DFT (r2SCAN) predicts that the Mössbauer hyperfine parameters of 189Os in Os2P2Yb (I4/mmm, no. 139) has an Os IS (vs. 189Ir source) of 0.73 mm/s. r²SCAN+rVV10 shifted to the HSE06 gap gives C8H4N2O2 (P2_1/c, no. 14) a direct absorption onset at α = 1 μm⁻¹ of 4.00 eV, a calculated onset energy in excess of the band gap E_g of 0.04 eV, a direct absorption onset at α = 10 μm⁻¹ of 4.11 eV, a 589 nm absorption coefficient due to k-conserving transitions of 0.00 per μm and a photovoltaic efficiency limit of a 0.5 μm film from direct optical transitions of 0.0 %.